crystal	system	method	remark	Cu 2p3/2 binding energy (referenced to the Fermi level, calibrated to one measured line) [eV]	XPS chemical shift of Cu 2p3/2 from the substrate component [eV]
uncovered (100) face of copper	surface Cu atom (bonded to 8 Cu, and to C of the adsorbate; 0.1 Å above the adsorbate-free surface's top heavy atom) beside intact adsorbed hexafluoroacetylacetone (enol), surface concentration Γ = 0.99 nm⁻²	RPBE ΔSCF on r²SCAN+rVV10 geometries	its lab check passed, but had no case like this	932.78	-0.03